DFT results

When a Ga vacancy decorated with 3 H atoms near the Al2O3/GaN(0001) interface (3.4 Å into the GaN from interface 1, the Ga face, (0001), of GaN against Al2O3) is calculated with DFT-r2SCAN (remark: one site in one model; the defect moves or rebonds away from this site; includes a wider rearrangement of the stack; not checked against measurements), the EB (positive = exothermic binding) from 3 atomic H, same charge +2 on both sides of the reaction is 11.02 eV, the EB (positive = exothermic binding) from 3 atomic H, same charge +1 on both sides of the reaction is 13.62 eV, the energy gained on binding 3 isolated hydrogen atoms, Fermi level at the VBM of GaN is 10.42 eV and the E_bind (positive = bound) referenced to 3 H atoms in vacuum, EF = (E_VBM + E_CBM)/2 of GaN is 13.67 eV.